First-principles data

Within PBE, HfTi3N4 (Cmmm) is found to have an electronic DOS in a window of about ±0.2 eV centered on the Fermi energy of 0.428 states/eV per atom. Within PBE, Nb₂PbSrO₆ (#123) (+2% strain along [001], no Poisson relaxation) is found to have an electronic DOS in a window of about ±0.2 eV centered on the Fermi energy of 0.330 states/eV per atom, a strain energy Es of 4.124 meV per atom and a σ (uniaxial, tension positive) of 5.413 GPa. Within SCAN, ordered LiAgSnSb₁.₅As₀.₅ (#42) is found to have an electronic DOS in a window of about ±0.2 eV centered on the Fermi energy of 0.172 states/eV per atom. PbSi (#119) was studied in rSCAN, where its electronic DOS in a window of about ±0.2 eV centered on the Fermi energy equals 0.439 states/eV per atom and its average Fermi velocity equals 12.26 10⁵ m/s. Within r²SCAN, AlBiLa₂O₆ (#123) is found to have an electronic DOS in a window of about ±0.2 eV centered on the Fermi energy of 0.133 states/eV per atom. Within MS2, Pt5Ga3 (Cmmm) (at 15 GPa) is found to have an electronic DOS in a window of about ±0.2 eV centered on the Fermi energy of 0.328 states/eV per atom. Within LAK, Rh₂Ni (#139) is found to have an electronic DOS in a window of about ±0.2 eV centered on the Fermi energy of 1.465 states/eV per atom and an average Fermi velocity of 3.992 10⁵ m/s. Within LDA, fcc rhodium is found to have an electronic DOS in a window of about ±0.2 eV centered on the Fermi energy of 1.391 states/eV per atom and an average Fermi velocity of 5.838 10⁵ m/s. TiGe (#194) was studied in PBE, where its electronic DOS in a window of about ±0.2 eV centered on the Fermi energy equals 0.307 states/eV per atom and its average Fermi velocity equals 3.103 10⁵ m/s. Within rVV10, Ga2NP (P3m1) is found to have an electronic DOS in a window of about ±0.2 eV centered on the Fermi energy of 0.086 states/eV per atom. Within vdW-DF-cx, TaTiN2 (P-6m2) is found to have an electronic DOS in a window of about ±0.2 eV centered on the Fermi energy of 0.652 states/eV per atom and an average Fermi velocity of 2.523 10⁵ m/s. AgInSn (Cm) (+2% biaxial strain in the (010) plane) was studied in r²SCAN, where its electronic DOS in a window of about ±0.2 eV centered on the Fermi energy equals 0.427 states/eV per atom. zinc-blende tantalum carbide was studied in r²SCAN, where its electronic DOS in a window of about ±0.2 eV centered on the Fermi energy equals 0.319 states/eV per atom and its average Fermi velocity equals 7.621 10⁵ m/s. Ni₂RuCoGe₄ (#6) (+1.2% strain applied along the [010] axis) was studied in PBE, where its electronic DOS in a window of about ±0.2 eV centered on the Fermi energy equals 0.387 states/eV per atom. Within PBEsol, PdPt2NiSi4 (Pm) (+3% shear strain between [001] and [100]) is found to have an electronic DOS in a window of about ±0.2 eV centered on the Fermi energy of 0.268 states/eV per atom, a strain energy Es of 4.403 meV per atom and a stress in shear of 3.359 GPa. NbCo2 (Fd-3m) (+1% biaxial strain in the (111) plane, other dimensions held) was studied in revPBE, where its electronic DOS in a window of about ±0.2 eV centered on the Fermi energy equals 1.607 states/eV per atom. W₃Ge₂Si₄ (#8) (under biaxial strain of +2.25% in the (100) plane) was studied in optB86b-vdW (remark: doubtful), where its electronic DOS in a window of about ±0.2 eV centered on the Fermi energy equals 0.141 states/eV per atom. When CoSi2 (Fm-3m) is measured, the Young's modulus is 160 GPa, the C11 is 225 GPa (single crystal, 298 K, ultrasonic) and the C12 is 138 GPa (single crystal, 298 K, ultrasonic). Within r²SCAN, fluorite-type cobalt disilicide is found to have an electronic DOS in a window of about ±0.2 eV centered on the Fermi energy of 0.321 states/eV per atom, an average Fermi velocity of 7.912 10⁵ m/s, a shear modulus (VRH average) of 77.80 GPa, a VRH Young's modulus of 206.5 GPa, a c11 of 269.3 GPa and a c12 of 163.5 GPa. NiRuGe (#194) was studied in PBEsol, where its electronic DOS in a window of about ±0.2 eV centered on the Fermi energy equals 0.828 states/eV per atom. C49 HfSi2 (Cmcm) was studied in optB88-vdW, where its electronic DOS in a window of about ±0.2 eV centered on the Fermi energy equals 0.222 states/eV per atom. L10 HgPd (under biaxial strain of +4.5% in the (001) plane) was studied in r²SCAN, where its electronic DOS in a window of about ±0.2 eV centered on the Fermi energy equals 0.406 states/eV per atom, its average Fermi velocity equals 8.092 10⁵ m/s, its strain energy Es equals 12.02 meV per atom and its average in-plane stress (σxx + σyy)/2 (tensile > 0) equals 1.051 GPa. Cu₅Pt₃ (#10) was studied in PBE, where its electronic DOS in a window of about ±0.2 eV centered on the Fermi energy equals 0.560 states/eV per atom. Within LDA, Ni₂PtPd (#10) is found to have an electronic DOS in a window of about ±0.2 eV centered on the Fermi energy of 1.675 states/eV per atom, an average Fermi velocity of 2.484 10⁵ m/s, an electron spin polarization in an energy window around EF of -70.71 % and a largest on-site spin moment of 0.862 Bohr magnetons. PbSi₃C₃Sn (#156) ((0001) plane strained biaxially by +1.6%, remaining dimensions unchanged) was studied in rev-vdW-DF2 (remark: doubtful: the k-mesh, or the interpolation on it, may be too coarse), where its electronic DOS in a window of about ±0.2 eV centered on the Fermi energy equals 0.247 states/eV per atom. InCuAu₂ (#123) (under biaxial strain of +2% in the (001) plane) was studied in PBE, where its electronic DOS in a window of about ±0.2 eV centered on the Fermi energy equals 0.293 states/eV per atom, its average Fermi velocity equals 11.48 10⁵ m/s, its strain energy Es equals 1.694 meV per atom and its average in-plane stress (σxx + σyy)/2 (tensile > 0) equals 0.968 GPa. Within PBE, Si₅C₃Ge₂ (#44) (pressurized to 6 GPa) is found to have an electronic DOS in a window of about ±0.2 eV centered on the Fermi energy of 0.172 states/eV per atom. Ti₄CN₃ (#12) (under biaxial strain of -1% in the (010) plane) was studied in PBE, where its electronic DOS in a window of about ±0.2 eV centered on the Fermi energy equals 0.374 states/eV per atom, its strain energy Es equals 3.693 meV per atom and its average in-plane stress (σxx + σyy)/2 (tensile > 0) equals -6.074 GPa. Na₂H₂PCl (#6) was studied in optB88-vdW (remark: doubtful), where its electronic DOS in a window of about ±0.2 eV centered on the Fermi energy equals 0.082 states/eV per atom. ordered Sn₁.₅Si₀.₅C (#156) was studied in LDA (remark: doubtful), where its electronic DOS in a window of about ±0.2 eV centered on the Fermi energy equals 0.285 states/eV per atom. Within PBEsol, Co₂PBr (#187) (under biaxial strain of -0.5% in the (0001) plane) (remark: doubtful) is found to have an electronic DOS in a window of about ±0.2 eV centered on the Fermi energy of 0.490 states/eV per atom. Within MS2, WVS₄ (#187) is found to have an electronic DOS in a window of about ±0.2 eV centered on the Fermi energy of 0.151 states/eV per atom, an electron spin polarization in an energy window around EF of -54.19 % and a largest on-site spin moment of 0.818 Bohr magnetons. Within LAK, delta2-molybdenum mononitride is found to have an electronic DOS in a window of about ±0.2 eV centered on the Fermi energy of 0.479 states/eV per atom and an average Fermi velocity of 6.850 10⁵ m/s.